Computed values

(101) surface of α-cristobalite SiO₂ with 4.9 Q³ silanols/nm², band of the bend of OH bonded to Ru and Si (mixed with the rock of CH3 bonded to C; one mode per cell) at the reacting site after the step O-H* + Ru(EtCp)(dmpd) → O-Ru(dmpd)* + EtCpH (dmpd = 2,4-dimethylpentadienyl), 1.6 nm² cell
functional: rev-vdW-DF2
remark: such values missed their lab check in r2SCAN+rVV10; the product may have lower forms
harmonic frequency: 1026 1/cm